Computed values

Compound, Case, Theory, Remark, Result
bare Ru(0001) surface, "reaction HfCl4 → HfCl3* + Cl* at a full inhibitor layer of 1,2,4-triazole (bound by triazole → C2H3N3*; 3.8 per nm²), A = 1.57 nm² per cell", optB88-vdW//r²SCAN+rVV10, "not checked against measurements; an unconfirmed saddle; the inhibitors move aside, over an unknown barrier", "ETS relative to the separated reactants -1.55 eV; surface reaction barrier starting from the adsorbed state 0.79 eV; TS energy on the inhibited surface relative to that on the uninhibited surface, each at its best site 0.69 eV"
a-SiO2 (4.1 OH/nm²), "reaction O-H* + MoCp2H2 → O-MoH2(C5H5)* + CpH (MoCp2H2 = bis(cyclopentadienyl)dihydridomolybdenum), A = 1.45 nm² per cell", HSE06-D3(BJ)//r²SCAN+rVV10, r2SCAN+rVV10 missed its lab check on barriers; one patch of a glass that a learned potential made; the reference surface relaxed to a lower form; the slab has a lower form, ETS relative to the separated reactants 0.09 eV
a-Si3N4 surface bearing 4.3 NH2 groups and 4.3 NH groups per nm², "reaction [C6H5S]* + HfCl4 → Cl* + [C6H5S]HfCl3 at a full inhibitor layer of benzenethiol (bound by PhSH + NH2* → C6H5S* + NH3; 3.4 per nm²), less one molecule per cell,, A = 1.16 nm² per cell", r²SCAN+rVV10, not checked against measurements; an unconfirmed saddle; its edge-sharing tetrahedra may be unusually reactive; one patch of a glass that a learned potential made; the slab has a lower form, ETS relative to the separated reactants 0.52 eV; surface reaction barrier starting from the adsorbed state 1.88 eV